DFT results

We ran r²SCAN on CaPd2As2 (calcium palladium arsenide) (space group I4/mmm) and found that its modulus of rigidity is 30 GPa and its elastic modulus (E) is 82 GPa.
When LiNbSiO5 (space group Cc) is calculated with r²SCAN, the density ρ is 3.59 g/cm3 and the E_coh is 6.23 eV/atom.
We ran r²SCAN on AgMnSeI (space group Cc) and found that its heat of formation is -0.55 eV/atom.
When CaCu2TeBr2 (space group P-3m1) is calculated with HSEsol, the density ρ is 4.60 g/cm3 and the decomposition energy (negative if stable) is 90 meV atom⁻¹.
We ran r²SCAN on Lu2BeO4 (space group Cmc21) and found that its magnetization M is 0.00 Bohr magnetons per atom.
When Ba2Pb2BiO8 (barium lead bismuth oxide) (space group C2/m) is calculated with r²SCAN, the average volume per atom is 18.2 Å3/atom.
We ran r2SCAN+rVV10 on Mn2O3F (space group Cmcm) and found that its density ρ is 5.03 g/cm3, its decomposition energy (negative if stable) is 36 meV atom⁻¹ and its E_coh is 4.97 eV/atom.
We ran r²SCAN on YMn6GaGe5 (space group P-6m2) and found that its magnetization M is 0.00 Bohr magnetons per atom.